Computed values

rutile MgF$_2$ (P4$_2$/mnm), -1.5% (001) biaxial strain | PBE | lowest q = 0 optical phonon frequency ν$_{opt}$ (minus sign if imaginary) 81.11 cm-1 | one-third of the trace of the high-frequency dielectric tensor 1.977 [measured: unstrained MgF2 (rutile, P42/mnm): electronic permittivity = 1.9]
BiAs (R3m) | PW91 | lowest q = 0 optical phonon frequency ν$_{opt}$ (minus sign if imaginary) 107.0 cm-1
Ga$_5$Al$_2$NAs$_6$ (Cm) | GFN1-xTB (tight binding) (remark: doubtful) | lowest q = 0 optical phonon frequency ν$_{opt}$ (minus sign if imaginary) 26.55 cm-1
Sc2AlN3 (I-4m2) | PBEsol | lowest q = 0 optical phonon frequency ν$_{opt}$ (minus sign if imaginary) 173.3 cm-1 | one-third of the trace of the high-frequency dielectric tensor 6.279 | mean long-wavelength refractive index 2.506 | optical birefringence (extraordinary minus ordinary) 0.034
Ni2HgSi (P4/mmm), at 16 GPa | PBE | lowest q = 0 optical phonon frequency ν$_{opt}$ (minus sign if imaginary) 91.32 cm-1
InGaPAs (Pmm2) | PBEsol | lowest q = 0 optical phonon frequency ν$_{opt}$ (minus sign if imaginary) 67.72 cm-1
Cd$_2$HgS$_2$Se (Imm2) | Stillinger-Weber (force field) | lowest q = 0 optical phonon frequency ν$_{opt}$ (minus sign if imaginary) 74.49 cm-1
ordered Ta$_{0.2}$Nb$_{0.8}$C (C2/m) | MACE-MPA-0 (machine-learned potential) | lowest q = 0 optical phonon frequency ν$_{opt}$ (minus sign if imaginary) 108.2 cm-1